Calculated properties

With r2SCAN+rVV10, we obtain for the band of the bend of SiH bonded to three Si (4 modes per cell) at the reacting site after the step SiH3Cl(g) → SiH3* + Cl* (at two bonded surface atoms (bare Si and bare Si)) on otherwise H-covered Si(110) (1.3 nm² cell) (remark: the product may have lower forms) a harmonic freq. (intensity-weighted avg.) of 639 cm⁻¹ and a harmonic freq. (deuterated, H → D) of 468 cm⁻¹. Calculations on the band of the bend of OH bonded to Si (mixed with the motion of the slab's own bonds; Si-O stretch of OH bonded to Si; the 3rd highest in wavenumber of 4 such; one mode per cell) at the reacting site before the step O-H* + SiMe3(NMe2) → O-SiMe2(NMe2)* + CH4 on OH-terminated amorphous SiO2 (4.1 OH nm⁻²) (lateral cell size 1.5 nm²) with r2SCAN+rVV10 (remark: such values missed their lab check in r2SCAN+rVV10; one small patch, and a learned potential made the glass; less sure, as it couples to atoms that were held) yield an ω_harm of 870 cm⁻¹.